Calculated properties

When ZrTiTe₄ in P2/m, no. 10 is calculated with r²SCAN+D3(BJ), the density of states N(E) averaged over approximately EF ± 0.4 eV is 0.383 states/eV per atom. We ran r2SCAN meta-GGA on AuSb₂ in Pnnm, no. 58 and found that its density of states N(E) averaged over approximately EF ± 0.4 eV is 0.403 states/eV per atom and its highest phonon frequency at q = 0 for the cell used in the calculation is 163.4 1/cm. When Ta₂NbIrNi₂ in I4mm, no. 107 is calculated with DFT-LDA, the density of states N(E) averaged over approximately EF ± 0.4 eV is 0.889 states/eV per atom. We ran HSE06 hybrid DFT on Ti₄TaWAl₆ in C2/m, no. 12 and found that its density of states N(E) averaged over approximately EF ± 0.4 eV is 0.496 states/eV per atom, its Hill-averaged shear modulus GH is 79.25 GPa, its VRH Young's modulus is 200.4 GPa, its highest phonon frequency at q = 0 for the cell used in the calculation is 344.7 1/cm, its alloy formation enthalpy from the Cmmm parent compounds Ti₂TaAl₃ and Ti₂WAl₃ is 7.743 meV atom⁻¹ and its ν_VRH is 0.264. We ran HSE06 hybrid DFT on NiAl5 in I4/mcm and found that its density of states N(E) averaged over approximately EF ± 0.4 eV is 0.226 states/eV per atom. We ran PBEsol+SOC on ScTiFe4 in F-43m (remark: doubtful) and found that its density of states N(E) averaged over approximately EF ± 0.4 eV is 0.828 states/eV per atom, its highest spin moment of any atom is 1.917 μB and its largest orbital moment magnitude on any atom is 0.040 μB. When TiMnIr₈ in P4/m, no. 83 is calculated with AM05, the density of states N(E) averaged over approximately EF ± 0.4 eV is 0.814 states/eV per atom, the spin polarization near EF is 8.21 % and the highest spin moment of any atom is 2.897 μB. We ran BEEF-vdW on Ti₄S₅Te₃ in P3m1, no. 156 and found that its density of states N(E) averaged over approximately EF ± 0.4 eV is 0.548 states/eV per atom. When Ba2Ga2AlSi in P-4m2 is calculated with r²SCAN+D3(BJ), the density of states N(E) averaged over approximately EF ± 0.4 eV is 0.351 states/eV per atom. We ran AM05 on TaZr₄TiN₆ in P4mm, no. 99 and found that its density of states N(E) averaged over approximately EF ± 0.4 eV is 0.371 states/eV per atom. We ran DFT (PBEsol) on In3Ga3As2Bi4 in Pmm2 and found that its density of states N(E) averaged over approximately EF ± 0.4 eV is 0.139 states/eV per atom. We ran PBEsol+D3(BJ) on MgInGa₄S₈ in F4̄3m, no. 216 (-1% [111] uniaxial strain) and found that its density of states N(E) averaged over approximately EF ± 0.4 eV is 0.183 states/eV per atom. We ran DFT-LDA on MgMnPt₂ in Cmmm, no. 65 and found that its density of states N(E) averaged over approximately EF ± 0.4 eV is 0.442 states/eV per atom, its spin polarization near EF is -7.31 % and its highest spin moment of any atom is 3.677 μB. When WTaAl₁₀ in P312, no. 149 is calculated with HISS, the density of states N(E) averaged over approximately EF ± 0.4 eV is 0.215 states/eV per atom. We ran r²SCAN+SOC on Ba₂SrLa₃Ca₆ in I4mm, no. 107 (+3% equibiaxial strain in (110)) and found that its density of states N(E) averaged over approximately EF ± 0.4 eV is 1.445 states/eV per atom, its energy relative to the unstrained structure is 5.497 meV atom⁻¹ and its half-trace of the in-plane stress tensor (compression negative) is 0.654 GPa. When Ag₂Sn in P1̄, no. 2 is calculated with r2SCAN meta-GGA, the density of states N(E) averaged over approximately EF ± 0.4 eV is 0.311 states/eV per atom. When Zr₅VC₆ in P3̄m1, no. 164 is calculated with DFT-LDA, the density of states N(E) averaged over approximately EF ± 0.4 eV is 0.283 states/eV per atom. We ran r2SCAN meta-GGA on Mg₃Y₆Al₂In in Immm, no. 71 ([010]–[001] shear strain: +3%) and found that its density of states N(E) averaged over approximately EF ± 0.4 eV is 0.577 states/eV per atom, its energy relative to the unstrained structure is 4.437 meV atom⁻¹ and its shearing stress is 1.854 GPa. When YTiN₂ in C2/m, no. 12 is calculated with WC, the density of states N(E) averaged over approximately EF ± 0.4 eV is 0.337 states/eV per atom. When MgCdInBi in Pmmm, no. 47 is calculated with r2SCAN meta-GGA, the density of states N(E) averaged over approximately EF ± 0.4 eV is 0.368 states/eV per atom and the highest phonon frequency at q = 0 for the cell used in the calculation is 178.7 1/cm. We ran DFT-LDA on SnGe₅P₆ in Cm, no. 8 (external pressure of 6 GPa) and found that its density of states N(E) averaged over approximately EF ± 0.4 eV is 0.116 states/eV per atom. We ran PBEsol+SOC on HfV₃S₃Se₅ in Pm, no. 6 and found that its density of states N(E) averaged over approximately EF ± 0.4 eV is 0.603 states/eV per atom, its highest spin moment of any atom is 1.105 μB and its largest orbital moment magnitude on any atom is 0.020 μB. When TaNb₂N₃ in P6̄2c, no. 190 is calculated with HISS, the density of states N(E) averaged over approximately EF ± 0.4 eV is 0.083 states/eV per atom, the highest phonon frequency at q = 0 for the cell used in the calculation is 721.5 1/cm and the alloy formation enthalpy from the P6̄2m parent compounds TaN and NbN is -5.636 meV atom⁻¹. When Zr₂Ti in I4/mmm, no. 139 is calculated with OFR2, the density of states N(E) averaged over approximately EF ± 0.4 eV is 1.718 states/eV per atom. When Fe2SnSi in Immm is calculated with HSE06 hybrid DFT, the density of states N(E) averaged over approximately EF ± 0.4 eV is 0.152 states/eV per atom. When V₃GaC₂ in P6₃/mmc, no. 194 is calculated with SOGGA11, the density of states N(E) averaged over approximately EF ± 0.4 eV is 0.632 states/eV per atom. When TaTi₂Ni₆Al₃ in Immm, no. 71 is calculated with MS-B86bl, the density of states N(E) averaged over approximately EF ± 0.4 eV is 0.712 states/eV per atom. When Gd₃Ag₂Al in P4/mmm, no. 123 is calculated with HSE06 hybrid DFT, the density of states N(E) averaged over approximately EF ± 0.4 eV is 0.609 states/eV per atom, the spin polarization near EF is 21.35 % and the highest spin moment of any atom is 7.282 μB. When AgCr₄NiTe₈ in F4̄3m, no. 216 is calculated with DFT (PBEsol), the density of states N(E) averaged over approximately EF ± 0.4 eV is 0.470 states/eV per atom, the spin polarization near EF is 30.16 %, the Hill-averaged shear modulus GH is 19.52 GPa, the VRH Young's modulus is 53.39 GPa, the elastic constant C11 is 95.94 GPa and the elastic constant C12 is 52.79 GPa. We ran r²SCAN+SOC on La₂LuY₃Bi₆ in C2/m, no. 12 and found that its density of states N(E) averaged over approximately EF ± 0.4 eV is 0.166 states/eV per atom and its alloy formation enthalpy from the R3̄m parent compounds LaYBi₂ and LuYBi₂ is 11.38 meV atom⁻¹. When Ti₅VCN₅ in P3m1, no. 156 is calculated with HSE06 hybrid DFT, the density of states N(E) averaged over approximately EF ± 0.4 eV is 0.316 states/eV per atom. We ran r2SCAN meta-GGA on La₂Pd₄PtAu₃Ag₂ in Pm, no. 6 and found that its density of states N(E) averaged over approximately EF ± 0.4 eV is 0.308 states/eV per atom, its highest phonon frequency at q = 0 for the cell used in the calculation is 243.1 1/cm and its alloy formation enthalpy from the Imm2 parent compounds LaPd₂Pt₂Ag and LaPd₂Au₂Ag is -7.620 meV atom⁻¹.